{"formula": "tetragonal InAlN₂", "sg": "P4/mmm", "xc": "SCAN", "remark": "without LO-TO splitting", "highest optical phonon frequency at Γ [1/cm]": 679}